According to PBE, cadmium monosulfide (Cmc21) has a hole conductivity effective mass (directional harmonic mean) of 0.335 mₑ. Experimentally, CdS (phase not stated) has a hole mass of 0.8 m_e (weighted average).